First-principles data

Compound, Symmetry, System, Functional, Remark, Result
appearance of Cl⁺ from gaseous RuHCl2 under electron impact (co-products: RuHCl + 2 e⁻), -, -, r²SCAN-D4//ωB97X-D3(BJ), not checked against measurements; a ground state's spin is unsure, thermochemical threshold energy at 0 K 17.12 eV
isolated neutral Tl–Bi diatomic system, -, "lowest-energy state found, zero impact parameter, as a function of c.m. collision energy", scalar-relativistic r²SCAN, not checked against measurements, distance of closest approach (at 300 eV) 1.087 Å; distance of closest approach (at 1000 eV) 0.824 Å; distance of closest approach (at 3000 eV) 0.614 Å
pristine ruthenium (0001) substrate, -, "N atom (bonded to 2 C and Hf, and to Ru of the surface; one of 3 alike) of intact adsorbed HfCp(NMe2)3, adsorbate coverage of 0.99 per nm²", RPBE ΔSCF on r²SCAN+rVV10 geometries, not checked against measurements, "core-level N 1s binding-energy shift (relative to N bonded to 2 C and Hf in gaseous HfCp(NMe2)3, after adding the adsorbate-free surface's work function) 0.94 eV"
"amorphous multicomponent oxide with In, Ga and Zn cations in a mole ratio of 1:4:1", -, "O atom (of a hydroxyl; neighbours Ga at 1.96 Å (which has 5 O), In at 2.26 Å (6 O); H at 0.993 Å; 0.99 Å from the defect) at interstitial H (charge -1; as a hydroxyl; nearest metals Ga at 2.6 Å, In at 2.7 Å, In at 2.8 Å, In at 2.9 Å and Zn at 2.9 Å)", HSE06 ΔSCF on r²SCAN geometries, "a learned potential made the glass; metals trap two of the electrons, and in HSE06 such forms are almost never as stable as charge +1; includes a lasting rearrangement of the glass; without the cell's charged background, about 0.2 eV higher per unit of positive charge", core-level O 1s binding-energy shift (relative to its element's mean in the defect-free film) -0.10 eV
N site occupied by O in a stack of amorphous Ta2O5 between two TiN(001) contacts with an extra 5.2 O per nm², -, "electrode site coordinated to 6 Ti, 4.3 Å in from interface 1, density per area 8.6×10¹³ cm⁻²", r²SCAN, one site in one model; only its sign was checked against measurements, shift of the electron barrier (positive if the effective work function rises) 0.00 eV
aqueous GeH(GeH3)2-H + OH⁻ reaction (Ge–H scission in a cluster model of Ge), -, "6 additional explicit water molecules, 1 M etchant, direct pathway without adduct formation", ωB97M-V/C-PCM//B3LYP-D4, this method missed its lab check, "Gibbs energy of the reactant complex relative to the separated reactants (25 °C) 49.0 kJ/mol; Gibbs energy of the intermediate relative to the separated reactants (with the bond broken and a new group on the center, 25 °C) 115.1 kJ/mol; Gibbs energy of the second transition state relative to the separated reactants (H transfer, 25 °C) 117.1 kJ/mol; Gibbs energy of the product complex relative to the separated reactants (25 °C) 25.6 kJ/mol"
gaseous MoO2(NH2), -, name: amidodioxomolybdenum, binary-encounter-Bethe (BEB) theory on Hartree-Fock orbitals with an ωB97M-V threshold, not checked against measurements; Hartree-Fock's electronic state may differ from DFT's, total electron-impact ionization cross section at 10 eV 0.0771 Å²; total electron-impact ionization cross section at 12 eV 0.243 Å²; total electron-impact ionization cross section at 15 eV 0.844 Å²; total electron-impact ionization cross section at 20 eV 2.56 Å²; total electron-impact ionization cross section at 30 eV 5.32 Å²; total electron-impact ionization cross section at 50 eV 7.88 Å²
CH4 adsorbed on bare wurtzite ZnO(10-10), -, "coverage 0.75 per nm², intact", r²SCAN+rVV10, -, adsorption energy (negative if bound) -0.32 eV
O vacancy at the 180° domain wall on (100) in polar orthorhombic (Pca2₁) ZrO2, -, "defect of charge 0 at the 3-coordinated O site (0.25, 0.75, 0.25) in paraelectric parent coordinates, one per 51 Å² of wall, tetragonal pattern unreversed, polar layers unshifted, oxygen staying within its cation tetrahedron as the wall advances", PBEsol on r²SCAN+rVV10 geometries, not checked against measurements; depends on the cell's width, barrier for the same area of wall without the defect 0.198 eV
alpha-GaN, -, "Hg_Ga center, -1 charge state, 1 × 10²⁰ defects per cm³, excluding scattering by free carriers, isotropic average", r²SCAN + T-matrix and Boltzmann transport, this method missed its lab check on dopants that give free carriers; the defect's scattering is probably a little low, lattice thermal conductivity at 300 K (free paths limited by boundaries to 20 nm) 16.7 W/(m K); lattice thermal conductivity at 300 K (free paths limited by boundaries to 100 nm) 36.3 W/(m K); lattice thermal conductivity at 300 K (free paths limited by boundaries to 1000 nm) 60.0 W/(m K)
product-side complex on the gas-phase ligand-exchange pathway from ZnCl2 + Al(C2H5)3 to Zn(C2H5)Cl + Al(C2H5)2Cl, -, spin singlet, ωB97X-D3(BJ), -, Al-Cl distance (bond that the reaction forms) 2.28 Å; Al-Cl Mayer bond order (bond that the reaction forms) 0.63
(0001)-oriented β-Si3N4 with surface concentrations of 6.0 × 10¹⁴ NH2/cm² and 6.0 × 10¹⁴ NH/cm², -, "In atom (bonded to 3 C, and to N of the surface) of intact adsorbed InMe3, adsorbate coverage of 0.67 per nm²", r²SCAN on r²SCAN+rVV10 geometries, -, "Bader charge of In (ground state) 1.26 e; Bader charge of In (with the core hole, counting its charge) 1.61 e; adsorbate's gain of Bader electrons with the core hole (which overstates the charge transfer) 0.14"
Mo(110) with half a monolayer of O adsorbed at three-fold hollows in a (2×1) pattern, -, "C atom (bonded to 2 H, O and C) of intact adsorbed EtOH, adsorbate coverage of 0.89 per nm²", r²SCAN on r²SCAN+rVV10 geometries, -, "Bader charge of C (ground state) 0.36 e; Bader charge of C (with the core hole, counting its charge) -0.67 e; adsorbate's gain of Bader electrons with the core hole (which overstates the charge transfer) 0.40"
ScSi, "Cmcm, No. 63", "(110) surface plane, outer planes as cut: Si/Sc/Sc/Si at depths of 0.0/1.0/2.1/3.1 Å, axes: 4.0 × 9.9 × 3.7 Å", rev-vdW-DF2, not checked against measurements, work function 4.91 eV
"amorphous multicomponent oxide with In, Ga and Zn cations in a mole ratio of 2:3:1", -, "In atom (neighbours O at 2.08, 2.13, 2.14, 2.25, 2.27 and 2.33 Å; nearest metal Ga at 3.18 Å; 4.26 Å from the defect) at an O vacancy holding one H (charge 0; as H on metal; the missing O was bonded to 1 In and 2 Ga; nearest metals In at 1.8 Å, Ga at 1.9 Å, Ga at 2.4 Å, Zn at 2.8 Å and In at 3.0 Å)", r²SCAN, not checked against measurements; a learned potential made the glass; this method's Ga and In couplings were 30 to 70% too small in two measured radicals; the isotropic part lacks core polarization; this form is never the stable one in HSE06, isotropic ¹¹⁵In hyperfine coupling 69.3 MHz; principal ¹¹⁵In hyperfine value (smallest in size) 67.1 MHz; principal ¹¹⁵In hyperfine value (middle in size) 67.2 MHz; principal ¹¹⁵In hyperfine value (largest in size) 73.5 MHz
Mn at the coincidence boundary between Cu (001) and TiN (001), -, "one solute per 0.83 nm² of interface, lattice-matched at 13:9 surface cells with a 33.7° twist, mismatch strain of 1.5% and 1.5% taken up by TiN", r²SCAN, "this method missed its lab check; an idealized interface, with no sites tried inside the TiN", Rice-Wang change in the work of separation per solute atom (negative if embrittling) (solute on the Cu fracture surface) 0.30 eV; change in the work of separation per area (solute on the Cu fracture surface) 0.06 J/m²